{"formula": "amorphous Si3N4 film surface with NH2 and NH site densities of 4.3 and 4.3 nm⁻², respectively", "case": "reaction N-H* + MoO2Cl2 → N-MoO2Cl* + HCl at a full inhibitor layer of 2,2,6,6-tetramethyl-3,5-heptanedione (enol) (bound by Hthd + NH2* → C11H19O2* + NH3; 1.7 per nm²), less one molecule per cell,, lateral cell area: 1.16 nm²", "xc": "r²SCAN+rVV10", "remark": "one patch of a glass that a learned potential made; the reference layer relaxed to a lower form; the slab has a lower form", "d(Mo–N) of the reacting pair at the TS [Å]": 2.01, "d(N–H) of the reacting pair at the TS [Å]": 1.36, "d(Mo–Cl) of the reacting pair at the TS [Å]": 3.58, "d(H–Cl) of the reacting pair at the TS [Å]": 1.50}